CoNi₃Pt (No. 107) was studied in HISS, where its density of states within about 0.2 eV of the Fermi level equals 0.382 states/eV per atom, its spin polarisation near the Fermi level equals -47.28 % and its largest spin moment on one atom equals 2.004 μB.

Phosphorus on the nitrogen site (P_{N}) (next to 1 Ga and 3 In) in AsGaInN (No. 8) (sublattice concentration 1/8) was studied in DFT (LDA), where its density of states within about 0.4 eV of the Fermi level equals 0.151 states/eV per atom.

Neutral interstitial niobium (Nbᵢ) in NbS₃Se₅W₃ (No. 6) (24 atoms/cell) was studied in vdW-DF-cx (remark: doubtful: the cells may differ in a second way, such as a distortion that only some of them made, so their differences needn't come from the stated change), where its density of states within about 0.4 eV of the Fermi level equals 0.307 states/eV per atom.

The (010) surface of Sc2Ge2Se5 (Cm) (10.9 Å film) was studied in hybrid DFT (HSE06), where its mean distance to the nearest neighbour equals 2.580 Å, its distance between the film's outermost nuclei equals 8.935 Å and its shortest distance between two atoms equals 2.538 Å.